Compound  Case  Method  Remark  s-like net spin within the atom's PAW radius [electrons]  p-projected spin density integrated over the atomic PAW sphere [electrons]
low-density amorphous InGaZnO4 (4.75 g/cm³)  O atom (neighbours Ga at 1.85 Å (which has 4 O), Ga at 1.91 Å (4 O), In at 2.32 Å (6 O); 3.11 Å from the defect) at an O vacancy with one H 4.1 Å away (charge 0; as H on metal; the missing O was bonded to 1 In and 2 Ga; the metals nearest to the vacant site are In at 1.7 Å, Ga at 2.3 Å, Zn at 2.3 Å, Zn at 3.8 Å and Ga at 3.8 Å)  LAK on r2SCAN geometries  a learned potential made the glass; this form is never the stable one in HSE06  0.008  0.057